Simulation summary

* C_i near SiO2/4H-SiC on the polar (0001) and (0001̄) faces (model 3), interface 2 of a-SiO2 with the carbon face, (000-1), of 4H-SiC, depth 0.6 Å in the SiO2, 1 C + 1 O bonds in the +2 charge state, 1 C + 1 H + 1 O + 1 Si bonds in the -2 charge state: HSE (remark: one site in one model; the defect moves or rebonds away from this site) total spin moment in charge state -2 0.00 μ_B, nearest-neighbor distance of the C atom, to H, charge state -2 1.094 angstrom, q_IAO(C), charge state -2 -0.20 e
* near-interface O interstitial in the m-HfO2(001)/a-SiO2 stack, 6.3 Å into the monoclinic HfO2 from interface 1, bonded to 3 Hf + 1 O at charge +2, bonded to 3 Hf at charge -2: HSE (remark: one site in one model) total spin moment in charge state +2 0.00 μ_B, nearest-neighbour distance of the O atom (O–O), q = +2 1.448 angstrom, q_IAO(O), charge state +2 -0.38 e
* near-interfacial oxygen vacancy in the SiO2/GaN(1-100) system, z = 2.3 Å into a-SiO2 (z = 0 at interface 1), bonding neighbors: 2 Si: HSE (remark: one site in one model) total spin moment in charge state 0 0.00 μ_B, shortest distance between Si atoms on opposite sides of the vacancy, charge state 0 2.47 angstrom